compound; symmetry; case; method; remark; result
cubic GeIrV6; Pm-3; zinc on the germanium site, substitution level 1/4; r2SCAN+SOC; -; DOS within ~0.4 eV of E_F 0.910 states/eV per atom
orthorhombic Al4MoTi(110); Imma; d_slab = 8.2 Å; DFT-LDA; -; magnetic moment per atom 0.00 μB/atom
Mn3Si4; I4/mmm; -; GGA-PBEsol; -; volume 10.8 Å3/atom
tetragonal ordered Sn0.5Ge0.5; P-4m2; antimony on the germanium site (next to 2 Ge and 2 Sn), substitution level 1/16; BEEF-vdW; -; DOS within ~0.4 eV of E_F 0.171 states/eV per atom
monoclinic Cu3S2Sc3Se4; Cm; -; HSE; -; calculated VBM–CBM gap 1.75 eV
orthorhombic Mg2O4Si; Cmc21; rhenium on the magnesium site (4-fold site), substitution level 1/12; HSE; doubtful: it includes the strain energy of another functional's geometry; substitutional energy 8.31 eV
tetragonal Cu5Mo(110); P4/mmm; d_slab = 3.6 Å; HSE; -; calculated VBM–CBM gap 0.00 eV
TiMoAlC; P63mc; -; r²SCAN; -; DOS within ~0.2 eV of E_F 0.436 states/eV per atom
L12 Al3Dy; -; -; GGA-PBEsol; -; E_f -0.46 eV atom⁻¹
monoclinic Ga2MgSe3Te; C2; -; TASK; -; direction-averaged hole mass m_h (harmonic mean) 0.504 m_0
tetragonal CaGa2PdPt(100); P4/nmm; d_slab = 6.1 Å; DFT-LDA; -; work function 3.72 eV
monoclinic As3TaW(100); C2/m; d_slab = 5.5 Å; GGA-PBEsol; -; work function 4.95 eV
stannite Cu2Se4SnZn; -; lithium on the tin site, substitution level 1/4; GAM; doubtful: the moment doesn't fit the electron count, so bands are partly filled on this k-mesh; "net μ_spin per cell 0.654 μB; max. atomic spin moment m_s 0.042 μB"
cubic GaSc3(111); Pm-3m; d_slab = 10.0 Å; GGA-PBEsol; -; calculated VBM–CBM gap 0.00 eV
MgY2Sc; P4/mmm; (110) surface, 7.4 Å film; DFT-LDA; -; DOS within ~0.2 eV of E_F 2.092 states/eV per atom
TiNbWAl5; P4/mmm; Ge substituting for Al (next to 6 Al, 2 Nb, 2 Ti and 2 W), 1 in 20; HSE; -; DOS within ~0.4 eV of E_F 0.419 states/eV per atom
D019 Ir3W; P63/mmc; platinum on the iridium site, substitution level 1/18; DFT-LDA; doubtful: it includes the strain energy of another functional's geometry; substitutional energy 0.39 eV
orthorhombic Ag4Al3; Immm; neutral silver vacancy (next to 7 Ag and 5 Al), 35-atom supercell, Ag-rich conditions; HSE; doubtful: it includes the strain energy of another functional's geometry; defect formation enthalpy ΔH_f 0.72 eV
monoclinic Al5CoCu4(100); C2/m; d_slab = 15.0 Å; HISS; -; DOS within ~0.2 eV of E_F 0.282 states/eV per atom
monoclinic MoS4Te2W2; Cm; -; rev-vdW-DF2; -; volume 20.4 Å3/atom
tetragonal Al4Co2TaTi; P4mm; -; HSE; -; E_f -0.23 eV atom⁻¹
tetragonal Au2GaY3; P4/mmm; neutral gallium antisite on the gold site, 24-atom simulation cell, with respect to the elemental phases; HSE; doubtful: it includes the strain energy of another functional's geometry; defect formation enthalpy ΔH_f 0.49 eV
trigonal BrHIY; P-3m1; -; HISS+SOC; doubtful: differences from other cells or methods may come from unequal k-meshes, smearings or other settings; effective mass of electrons 0.82 m_0
hexagonal Ga5Sr; P6/mmm; -; optB88-vdW; -; DOS within ~0.2 eV of E_F 0.437 states/eV per atom